Calculated properties

With r2SCAN with HSE06 band edges, we obtain for zirconium incorporated on the scandium sublattice in Al1 La2 O6 Sc1 (space group P21/c) (remark: further charges may be stable) an unpaired electron count at charge +1 of 0.00 and an unpaired electron count at charge 0 of 1.

With r2SCAN with HSE06 band edges, we obtain for magnesium incorporated on the aluminum sublattice in LaAlO3 (lanthanum aluminate) (space group Cmcm) (crystallographic site 4c, frac. coords. [0, 0.41, 0.25]) (remark: further charges may be stable) an unpaired electron count at charge 0 of 1 and an unpaired electron count at charge -1 of 0.00.

With r2SCAN with HSE06 band edges, we obtain for nitrogen incorporated on the oxygen sublattice in Li4 Nb3 O12 Ta1 (space group R3) (Wyckoff 9b, (x, y, z) = (0.01, 0.38, 0.97)) an unpaired electron count at charge +3 of 0.00, an unpaired electron count at charge +2 of 1, an unpaired electron count at charge +1 of 0.00 and an unpaired electron count at charge -1 of 0.00.

With r2SCAN with HSE06 band edges, we obtain for nitrogen incorporated on the oxygen sublattice in SrAl4O7 (strontium dialuminate) (space group C2/c) (site (0.19, 0.45, 0.1), multiplicity 8, Wyckoff letter f) an unpaired electron count at charge 0 of 1 and an unpaired electron count at charge -1 of 0.00.

With r2SCAN with HSE06 band edges, we obtain for interstitial O in Mg3(BO3)2 (space group Pnnm) an unpaired electron count at charge +1 of 1, an unpaired electron count at charge 0 of 0.00 and an unpaired electron count at charge -2 of 0.00.

Calculations on vanadium incorporated on the germanium sublattice in Ge1 S3 Si1 (space group P21/c) with r2SCAN+rVV10 with HSE06 band edges (remark: further charges may be stable) yield an unpaired electron count at charge +1 of 2, an unpaired electron count at charge 0 of 3 and an unpaired electron count at charge -2 of 3.

With r2SCAN with HSE06 band edges, we obtain for a sulfur antisite on the indium site in cubic zinc indium sulfide (space group Fd-3m) an unpaired electron count at charge +1 of 0.00, an unpaired electron count at charge 0 of 1 and an unpaired electron count at charge -1 of 0.00.

With r2SCAN with HSE06 band edges, we obtain for lithium incorporated on the calcium sublattice in Ca2 O8 Ti3 (space group C2/m) an unpaired electron count at charge +2 of 1, an unpaired electron count at charge +1 of 0.00 and an unpaired electron count at charge -1 of 0.00.

With r2SCAN with HSE06 band edges, we obtain for Cl on O's site in K3(CO3)F (space group R-3c) an unpaired electron count at charge +1 of 0.00, an unpaired electron count at charge 0 of 1 and an unpaired electron count at charge -1 of 0.00.

Calculations on lithium incorporated on the strontium sublattice in SrSiO3 (strontium metasilicate) (space group P-1) (2i site at (0.41, 0.77, 0.35)) with r2SCAN with HSE06 band edges (remark: further charges may be stable) yield an unpaired electron count at charge 0 of 1 and an unpaired electron count at charge -1 of 0.00.

Calculations on lithium incorporated on the zinc sublattice in ordered Cd0.5Zn0.5S (space group Pna21) with r2SCAN with HSE06 band edges (remark: further charges may be stable) yield an unpaired electron count at charge 0 of 1 and an unpaired electron count at charge -1 of 0.00.

With r2SCAN with HSE06 band edges, we obtain for palladium incorporated on the tantalum sublattice in B-tantalum pentoxide an unpaired electron count at charge -4 of 1.

Calculations on aluminum incorporated on the silicon sublattice in Li3 Na1 O4 Si1 (space group I41/a) with r2SCAN with HSE06 band edges (remark: further charges may be stable) yield an unpaired electron count at charge 0 of 1 and an unpaired electron count at charge -1 of 0.00.

Calculations on a zinc monovacancy in Zn2TiO4 (zinc orthotitanate) (space group P4322) (Wyck. 4a, frac. coords. 0 0.24 0) with r2SCAN with HSE06 band edges yield an unpaired electron count at charge +3 of 1, an unpaired electron count at charge +2 of 2, an unpaired electron count at charge +1 of 1, an unpaired electron count at charge 0 of 0.00 and an unpaired electron count at charge -2 of 0.00.

Calculations on Ba vacancy in Ba4RhSbO8 (space group Cmmm) (site 4j at 0 0.14 0.5) with r2SCAN with HSE06 band edges (remark: further charges may be stable) yield an unpaired electron count at charge -1 of 1 and an unpaired electron count at charge -2 of 0.00.

Calculations on N on S's site in wurtzite-stannite Cu2CdGeS4 (space group Pmn21) (site 2a at 0 0.7 0.35) with r2SCAN with HSE06 band edges (remark: further charges may be stable) yield an unpaired electron count at charge 0 of 1 and an unpaired electron count at charge -1 of 0.00.

With r2SCAN with HSE06 band edges, we obtain for tin incorporated on the indium sublattice in In1 O6 Rh1 Sr3 (space group R-3c) an unpaired electron count at charge +1 of 0.00, an unpaired electron count at charge 0 of 1 and an unpaired electron count at charge -1 of 0.00.

Calculations on interstitial O in akimotoite (MgSiO3) (space group R-3) with r2SCAN with HSE06 band edges (remark: further charges may be stable) yield an unpaired electron count at charge +1 of 1, an unpaired electron count at charge 0 of 0.00 and an unpaired electron count at charge -2 of 0.00.

With r2SCAN with HSE06 band edges, we obtain for an oxygen monovacancy in Hf1 Mg2 O4 (space group C2/m) (4i site at (0.16, 0, 0.32)) (remark: further charges may be stable) an unpaired electron count at charge +2 of 0.00, an unpaired electron count at charge +1 of 1 and an unpaired electron count at charge 0 of 0.00.

With r2SCAN with HSE06 band edges, we obtain for Ti on Ca's site in Ca2TiO4 (space group Pnma) (site 4a at 0 0 0) (remark: further charges may be stable) an unpaired electron count at charge +2 of 0.00, an unpaired electron count at charge +1 of 1, an unpaired electron count at charge 0 of 2 and an unpaired electron count at charge -1 of 3.

With r2SCAN+rVV10 with HSE06 band edges, we obtain for nitrogen incorporated on the oxygen sublattice in Bi2 O10 Te2 W1 (space group C2/c) (site (0.22, -0.0, 0.45), multiplicity 8, Wyckoff letter f) an unpaired electron count at charge +3 of 0.00, an unpaired electron count at charge +2 of 1, an unpaired electron count at charge +1 of 0.00 and an unpaired electron count at charge -1 of 0.00.

With r2SCAN with HSE06 band edges, we obtain for Y vacancy in Ba2YTaO6 (space group Fm-3m) (remark: The perfect crystal gains by a distortion that a defect or a carrier set off in another calculation, so it is probably unstable at 0 K, and these numbers are for the undistorted form) an unpaired electron count at charge +3 of 0.00, an unpaired electron count at charge +2 of 1, an unpaired electron count at charge +1 of 0.00 and an unpaired electron count at charge -3 of 0.00.

With r2SCAN with HSE06 band edges, we obtain for a native palladium interstitial in Ba1 O8 P2 Pd1 (space group C2/m) (remark: further charges may be stable) an unpaired electron count at charge +1 of 1 and an unpaired electron count at charge 0 of 0.00.

With r2SCAN with HSE06 band edges, we obtain for V vacancy in CaBi6V4O20 (space group P-1) (site 2i at 0.06 0.27 0.76) an unpaired electron count at charge +3 of 0.00, an unpaired electron count at charge +2 of 1, an unpaired electron count at charge +1 of 0.00, an unpaired electron count at charge -1 of 2 and an unpaired electron count at charge -5 of 0.00.

Calculations on a silicon antisite on the tin site in O9 Si3 Sn1 Sr1 (space group P-6c2) with r2SCAN with HSE06 band edges yield an unpaired electron count at charge +1 of 1 and an unpaired electron count at charge 0 of 0.00.

With r2SCAN with HSE06 band edges, we obtain for a native cadmium interstitial in Be1 Cd1 S2 (space group Pna21) an unpaired electron count at charge +2 of 0.00, an unpaired electron count at charge +1 of 1, an unpaired electron count at charge 0 of 0.00, an unpaired electron count at charge -1 of 1 and an unpaired electron count at charge -2 of 0.00.

Calculations on a native barium interstitial in Ba5 N6 Si2 (space group P212121) with r2SCAN with HSE06 band edges yield an unpaired electron count at charge +2 of 0.00, an unpaired electron count at charge +1 of 1 and an unpaired electron count at charge 0 of 0.00.

Calculations on arsenic incorporated on the sulfur sublattice in ZrS3 (zirconium trisulfide) (space group P21/m) (crystallographic site 2e, x/a = 0.03, y/b = 0.25, z/c = 0.83) with r2SCAN+rVV10 with HSE06 band edges yield an unpaired electron count at charge +3 of 0.00, an unpaired electron count at charge +2 of 1, an unpaired electron count at charge +1 of 0.00, an unpaired electron count at charge 0 of 1 and an unpaired electron count at charge -1 of 0.00.

With r2SCAN+rVV10 with HSE06 band edges, we obtain for nitrogen incorporated on the tellurium sublattice in Mg3 Se1 Te2 (space group Cc) (Wyck. 4a, frac. coords. 0.39 0.25 0.64) (remark: further charges may be stable) an unpaired electron count at charge 0 of 1 and an unpaired electron count at charge -1 of 0.00.

With r2SCAN with HSE06 band edges, we obtain for lithium incorporated on the magnesium sublattice in Ag2 Mg1 S4 Sn1 (space group P-42m) an unpaired electron count at charge 0 of 1 and an unpaired electron count at charge -1 of 0.00.

With r2SCAN with HSE06 band edges, we obtain for an indium antisite on the magnesium site in Cu1 In1 Mg2 S4 (space group I-42m) (remark: further charges may be stable) an unpaired electron count at charge +1 of 0.00 and an unpaired electron count at charge 0 of 1.

With r2SCAN with HSE06 band edges, we obtain for a gallium monovacancy in Ga4 S7 Sn1 (space group Pc) (Wyck. 2a, frac. coords. 0.5 0.07 0.0) (remark: further charges may be stable) an unpaired electron count at charge +3 of 0.00, an unpaired electron count at charge +1 of 0.00, an unpaired electron count at charge -1 of 0.00, an unpaired electron count at charge -2 of 1 and an unpaired electron count at charge -3 of 0.00.